ωB97X-D3(BJ) gives the product complex of the gas-phase ligand exchange WO2Cl2 + Al(N(CH3)2)3 → WO2(N(CH3)2)Cl + Al(N(CH3)2)2Cl (singlet) an Al-Cl internuclear distance for the bond formed in going from reactants to products of 2.12 Å and an Al-Cl Mayer bond order (bond formed by the reaction) of 1.13.
ωB97X-V predicts that the transition state of the gas-phase ligand exchange MoOCl4 + Al(N(CH3)2)3 → MoO(N(CH3)2)Cl3 + Al(N(CH3)2)2Cl (reaction path with 2S+1 = 1) has an Al···Cl separation in the nascent bond of 2.27 Å and a Mayer bond order of the developing aluminum–chlorine bond of 0.66.